Zn8Sn (I4/mmm) by PET-OMat-S (machine-learned potential) (remark: doubtful: the cell is unstable against strain in DFT) => second-order elastic constant C11 55.39 GPa, second-order elastic constant C12 84.19 GPa, second-order elastic constant C13 33.26 GPa, second-order elastic constant C33 111.0 GPa, second-order elastic constant C44 -10.10 GPa
TlBr2I (P63/mmc) by SevenNet-l3i5 (machine-learned potential) => second-order elastic constant C11 8.62 GPa, second-order elastic constant C12 6.69 GPa, second-order elastic constant C13 9.06 GPa, second-order elastic constant C33 17.18 GPa, second-order elastic constant C44 0.10 GPa
NbIr2Al (Fm-3m) by PET-OMAD-S (machine-learned potential) => second-order elastic constant C11 22.53 GPa, second-order elastic constant C12 342.8 GPa, second-order elastic constant C44 -58.00 GPa
InAl2N2Sb (P3m1) by PET-OMAD-S (machine-learned potential) => second-order elastic constant C11 149.8 GPa, second-order elastic constant C12 84.47 GPa, second-order elastic constant C13 35.71 GPa, second-order elastic constant C33 125.1 GPa, second-order elastic constant C44 -52.26 GPa
LiIBr2 (R-3m) by PET-OMat-S (machine-learned potential) => second-order elastic constant C11 17.05 GPa, second-order elastic constant C12 7.56 GPa, second-order elastic constant C13 10.04 GPa, second-order elastic constant C33 79.44 GPa, second-order elastic constant C44 1.11 GPa
BaSrCo4C4 (I422) by PBEsol (remark: doubtful: the cell is unstable against strain in DFT) => second-order elastic constant C11 175.8 GPa, second-order elastic constant C12 287.7 GPa, second-order elastic constant C13 32.08 GPa, second-order elastic constant C33 75.80 GPa, second-order elastic constant C44 7.66 GPa
LaCuF4 (P4/mmm) by PBEsol+U+D3(BJ) => second-order elastic constant C11 159.3 GPa, second-order elastic constant C12 70.40 GPa, second-order elastic constant C13 51.89 GPa, second-order elastic constant C33 139.1 GPa, second-order elastic constant C44 -0.49 GPa
Cd5BeS3Se3 (P3m1) by SevenNet-l3i5 (machine-learned potential) => second-order elastic constant C11 6.69 GPa, second-order elastic constant C12 96.19 GPa, second-order elastic constant C13 37.15 GPa, second-order elastic constant C33 96.92 GPa, second-order elastic constant C44 11.33 GPa
CFN (P4/nmm) by rVV10 => second-order elastic constant C11 9.53 GPa, second-order elastic constant C12 9.49 GPa, second-order elastic constant C13 -0.59 GPa, second-order elastic constant C33 28.23 GPa, second-order elastic constant C44 -0.13 GPa
Nb2Ir3 (I4/mmm) by PET-OMat-S (machine-learned potential) => second-order elastic constant C11 242.3 GPa, second-order elastic constant C12 324.6 GPa, second-order elastic constant C13 159.9 GPa, second-order elastic constant C33 388.8 GPa, second-order elastic constant C44 79.24 GPa
Pb2Lu2O5 (P4/mmm) by r2SCAN (remark: doubtful: the cell is unstable against strain in DFT) => second-order elastic constant C11 108.4 GPa, second-order elastic constant C12 206.3 GPa, second-order elastic constant C13 74.12 GPa, second-order elastic constant C33 133.9 GPa, second-order elastic constant C44 24.27 GPa
Au5In2Sn (I4/mmm) by PET-OMat-S (machine-learned potential) => second-order elastic constant C11 72.39 GPa, second-order elastic constant C12 65.47 GPa, second-order elastic constant C13 69.92 GPa, second-order elastic constant C33 152.7 GPa, second-order elastic constant C44 7.49 GPa
calcium silicon nitride (P4/nmm) by PBEsol (remark: doubtful: the cell is unstable against strain in DFT) => second-order elastic constant C11 187.9 GPa, second-order elastic constant C12 293.7 GPa, second-order elastic constant C13 61.83 GPa, second-order elastic constant C33 277.8 GPa, second-order elastic constant C44 78.89 GPa
Sr2STe (P4/nmm) by PBEsol (remark: doubtful: the cell is unstable against strain in DFT) => second-order elastic constant C11 -100.6 GPa, second-order elastic constant C12 171.5 GPa, second-order elastic constant C13 18.86 GPa, second-order elastic constant C33 51.92 GPa, second-order elastic constant C44 1.81 GPa
Rb3NbSeTe3 (R3m) by optB88-vdW => second-order elastic constant C11 19.30 GPa, second-order elastic constant C12 11.85 GPa, second-order elastic constant C13 9.37 GPa, second-order elastic constant C33 27.31 GPa, second-order elastic constant C44 5.30 GPa
Ni8AuAgSn2 (P3m1) by MACE-MPA-0 (machine-learned potential) => second-order elastic constant C11 229.4 GPa, second-order elastic constant C12 126.6 GPa, second-order elastic constant C13 108.2 GPa, second-order elastic constant C33 195.4 GPa, second-order elastic constant C44 17.03 GPa
SmSeF (R-3m) by SevenNet-0 (machine-learned potential) => second-order elastic constant C11 34.98 GPa, second-order elastic constant C12 67.78 GPa, second-order elastic constant C13 43.09 GPa, second-order elastic constant C33 64.18 GPa, second-order elastic constant C44 11.79 GPa
LaY2Co2B2P3 (I4/mmm) by PET-OMat-S (machine-learned potential) => second-order elastic constant C11 187.7 GPa, second-order elastic constant C12 90.84 GPa, second-order elastic constant C13 56.38 GPa, second-order elastic constant C33 164.8 GPa, second-order elastic constant C44 -93.61 GPa
PdRuSi2 (P4mm) by MACE-MPA-0 (machine-learned potential) => second-order elastic constant C11 174.7 GPa, second-order elastic constant C12 178.0 GPa, second-order elastic constant C13 120.3 GPa, second-order elastic constant C33 322.4 GPa, second-order elastic constant C44 89.04 GPa
FePtPdCu (F-43m) by MACE-MPA-0 (machine-learned potential) => second-order elastic constant C11 157.9 GPa, second-order elastic constant C12 196.4 GPa, second-order elastic constant C44 106.9 GPa
Cd5Cu (P4/mmm) by MACE-MPA-0 (machine-learned potential) (remark: doubtful: the cell is unstable against strain in DFT) => second-order elastic constant C11 53.31 GPa, second-order elastic constant C12 46.43 GPa, second-order elastic constant C13 37.92 GPa, second-order elastic constant C33 53.48 GPa, second-order elastic constant C44 -4.44 GPa
Sc2MoS (R-3m) by PBEsol (remark: doubtful: the cell is unstable against strain in DFT) => second-order elastic constant C11 137.9 GPa, second-order elastic constant C12 98.13 GPa, second-order elastic constant C13 83.20 GPa, second-order elastic constant C33 166.1 GPa, second-order elastic constant C44 -7.77 GPa
SrVF6 (R-3m) by SevenNet-l3i5 (machine-learned potential) => second-order elastic constant C11 65.41 GPa, second-order elastic constant C12 65.67 GPa, second-order elastic constant C13 38.82 GPa, second-order elastic constant C33 110.5 GPa, second-order elastic constant C44 3.97 GPa
MgGeO2 (I4mm) by LDA (remark: doubtful: the cell is unstable against strain in DFT) => second-order elastic constant C11 98.47 GPa, second-order elastic constant C12 120.4 GPa, second-order elastic constant C13 39.29 GPa, second-order elastic constant C33 104.7 GPa, second-order elastic constant C44 13.86 GPa